Simulation summary

[r2SCAN] monoclinic Li3UV2S6 (lithium uranium vanadium sulfide) (C2/m, monoclinic): magnetisation = 0.39 T